Simulation summary

Pu4Cs3Br12 (space group Im-3, #204) by r²SCAN+U => NN Pu–Br separation 2.98 angstrom, NN Cs–Br separation 3.73 angstrom
ZnPt3Ca2Si4 (space group P-4m2, #115) by r²SCAN => plasma frequency 5.21 eV, rms Fermi velocity ⟨v_F²⟩^(1/2) 7.03 ×10⁵ m/s, λ × ρ0 13.4 ×10⁻¹⁶ Ω m², minimum plasma energy ħω_p 3.80 eV, maximum Drude plasma frequency 5.78 eV, ρ × λ (best axis) 11.0 ×10⁻¹⁶ Ω m²
TlICl2 (space group P6_3/mmc, #194) by HSE => calculated energy band gap 2.99 eV
BaSiAs2 (space group I-42d, #122) by r²SCAN+rVV10 => V/N 26.7 Å³ per atom